| compound | symmetry | system | experiment | method | result |
|---|---|---|---|---|---|
| TaV2Ru | F-43m | neutral vacant tantalum site (Va_Ta), 32 atoms/cell | - | OFR2 | density of electronic states g(E) within roughly 0.4 eV on either side of the Fermi level 0.915 states/eV per atom |
| tetragonal diiron boride | I4/mcm | - | formation enthalpy -71.13 kJ/mol (298 K) | DFT (PBEsol) | ΔEf -0.37 eV per atom |